{"compound": "a-InGaZnO4 (low density, 4.75 g/cc)", "system": "O atom (neighbours Ga at 1.85 Å (which has 4 O), Zn at 1.94 Å (4 O), In at 2.17 Å (5 O), In at 2.31 Å (5 O)), no defects, quench #4, broadening = 1 eV, energy calibrated to expt. ZnO peak", "method": "r2SCAN with a full core hole", "remark": "not checked against measurements; a learned potential made the glass", "peak cross-section of the O K-edge absorption (1st of 2 peaks) [Mb]": 1.04, "peak cross-section of the O K-edge absorption (2nd of 2 peaks) [Mb]": 1.22}